First-principles data

PbBeSSe (Cm)
functional: GGA-PBEsol
average distance from the Be site to its first coordination shell: 2.442 Å